Calculated properties

[RPBE//r2SCAN+rVV10] initially bare rutile SnO2(110), after replacing 0.8 O per nm² by 2 F each, 1.29 nm² cell (remark: sensitive to the slab's thickness): change in vacuum level on surface modification, aligned to the potential in the slab interior = 0.30 eV
[rev-vdW-DF2//r2SCAN+rVV10] initially bare diamond(100), with symmetric dimers (2×1), after adsorbing 7.9 HCl per nm², 1.01 nm² cell (remark: r2SCAN+rVV10 missed its lab check on level shifts; r2SCAN+rVV10's magnetism here may be an artefact): change in vacuum level on surface modification, aligned to the potential in the slab interior = -0.56 eV
[HSE06//r2SCAN+rVV10] half-OH, half-H terminated Ge(100)-(2×1) surface (one of each per dimer, every OH on the same side of the row) with F in place of 0.8 OH per nm², 1.28 nm² cell (remark: r2SCAN+rVV10 missed its lab check on level shifts): change in vacuum level on surface modification, aligned to the potential in the slab interior = 0.27 eV
[HSE06//r2SCAN+rVV10] initially bare amorphous Al2O3, after replacing 5.4 O per nm² by 2 Br each, 1.11 nm² cell (remark: a rebuilt layer, which a real surface needn't reach; one patch of a glass that a learned potential made; the slab may be too thin): change in vacuum level on surface modification, aligned to the potential in the slab interior = 1.41 eV
[rev-vdW-DF2//r2SCAN+rVV10] initially bare rutile TiO2(110), after replacing 0.9 O per nm² by S, 1.15 nm² cell (remark: sensitive to the slab's thickness): change in vacuum level on surface modification, aligned to the potential in the slab interior = 0.10 eV
[RPBE//r2SCAN+rVV10] F/H-terminated GaN(10-10) (F on every top Ga, H on every top N) in which 4.1 N nm⁻² have each been exchanged for 3 F, 0.99 nm² cell: change in vacuum level on surface modification, aligned to the potential in the slab interior = 1.23 eV
[r2SCAN+rVV10] initially bare tetragonal SrTiO3(001), TiO2-ended, after replacing 5.0 O per nm² by S, 1.21 nm² cell (remark: a rebuilt layer, which a real surface needn't reach): change in vacuum level on surface modification, aligned to the potential in the slab interior = 0.85 eV
[rev-vdW-DF2//r2SCAN+rVV10] β-Si3N4(0001) with 6.0 OH and 6.0 NH per nm², after replacing 4.0 OH per nm² by Br, 1.50 nm² cell (remark: the starting surface has a lower form): change in vacuum level on surface modification, aligned to the potential in the slab interior = -0.22 eV
[RPBE//r2SCAN+rVV10] (11-20) face of 4H-SiC, initially bare, after uptake of 22.4 H per square nanometre, 1.07 nm² cell (remark: a rebuilt layer, which a real surface needn't reach; r2SCAN+rVV10 missed its lab check on level shifts): change in vacuum level on surface modification, aligned to the potential in the slab interior = -0.70 eV
[HSE06//r2SCAN+rVV10] Si(111) bearing one F per top Si atom, following adsorption of 3.5 F per nm², 1.15 nm² cell (remark: a rebuilt layer, which a real surface needn't reach; r2SCAN+rVV10 missed its lab check on level shifts): change in vacuum level on surface modification, aligned to the potential in the slab interior = -0.29 eV
[r2SCAN+rVV10] structurally rearranged, initially clean (001) face of monoclinic ZrO2 with 2.8 oxygen atoms per square nanometer each replaced by 2 Br, 1.07 nm² cell (remark: a rebuilt layer, which a real surface needn't reach): change in vacuum level on surface modification, aligned to the potential in the slab interior = 0.29 eV
[r2SCAN+rVV10] a rearranged form of α-cristobalite SiO2(101) with NH2, after adsorbing 4.9 HF per nm², 1.63 nm² cell (remark: the surface is metastable, as it has a lower form): change in vacuum level on surface modification, aligned to the potential in the slab interior = -0.04 eV
[rev-vdW-DF2//r2SCAN+rVV10] N-covered InP(110) at a coverage of 2.7 N atoms/nm², starting from the clean surface, 1.47 nm² cell (remark: a rebuilt layer, which a real surface needn't reach; r2SCAN+rVV10 missed its lab check on level shifts): change in vacuum level on surface modification, aligned to the potential in the slab interior = -0.29 eV
[r2SCAN+rVV10] hydroxylated bixbyite Y2O3(111), with 3.1 bridging OH per nm², after replacing 2.1 OH per nm² by Br, 1.94 nm² cell: change in vacuum level on surface modification, aligned to the potential in the slab interior = 1.42 eV
[rev-vdW-DF2//r2SCAN+rVV10] initially bare wurtzite ZnO(10-10), after replacing 1.5 O per nm² by 2 Br each, 1.34 nm² cell (remark: a rebuilt layer, which a real surface needn't reach): change in vacuum level on surface modification, aligned to the potential in the slab interior = 0.00 eV
[rev-vdW-DF2//r2SCAN+rVV10] rearranged hydroxylated (OH-terminated) hexagonal La2O3(0001) surface at an adsorbed HCl coverage of 3.3 nm⁻², 1.20 nm² cell (remark: a rebuilt layer, which a real surface needn't reach): change in vacuum level on surface modification, aligned to the potential in the slab interior = 1.54 eV
[RPBE//r2SCAN+rVV10] a rearranged form of fluorinated monoclinic HfO2(-111), with F, after adsorbing 0.8 HF per nm², 1.31 nm² cell (remark: a rebuilt layer, which a real surface needn't reach): change in vacuum level on surface modification, aligned to the potential in the slab interior = -0.35 eV
[HSE06//r2SCAN+rVV10] Si0.5Ge0.5(100) p(2×2) buckled-dimer surface with 3.3 Cl atoms nm⁻² adsorbed on the initially clean surface, 1.23 nm² cell (remark: one random arrangement of the alloy; r2SCAN+rVV10 missed its lab check on level shifts): change in vacuum level on surface modification, aligned to the potential in the slab interior = 0.67 eV
[HSE06//r2SCAN+rVV10] initially bare α-MoO3(010), after adsorbing 10.8 HF per nm², 1.29 nm² cell (remark: a rebuilt layer, which a real surface needn't reach; the slab may be too thin): change in vacuum level on surface modification, aligned to the potential in the slab interior = -0.68 eV
[RPBE//r2SCAN+rVV10] hydroxylated MgO(111), with 13.1 bridging OH per nm², after replacing 1.1 OH per nm² by Br, 0.92 nm² cell: change in vacuum level on surface modification, aligned to the potential in the slab interior = 1.32 eV
[HSE06//r2SCAN+rVV10] initially bare rutile GeO2(110), after adsorbing 2.8 HBr per nm², 1.07 nm² cell (remark: sensitive to the slab's thickness): change in vacuum level on surface modification, aligned to the potential in the slab interior = -0.31 eV
[rev-vdW-DF2//r2SCAN+rVV10] Cl-covered In0.5Ga0.5As(110) at a coverage of 12.3 Cl atoms/nm², starting from the clean surface, 1.46 nm² cell (remark: a rebuilt layer, which a real surface needn't reach; r2SCAN+rVV10 missed its lab check on level shifts; the alloy is an ordered stand-in): change in vacuum level on surface modification, aligned to the potential in the slab interior = 1.58 eV
[HSE06//r2SCAN+rVV10] surface obtained by adsorbing 6.8 HCl per nm² on the bare (111) face of bixbyite-structured In2O3, 1.78 nm² cell (remark: a rebuilt layer, which a real surface needn't reach): change in vacuum level on surface modification, aligned to the potential in the slab interior = 1.72 eV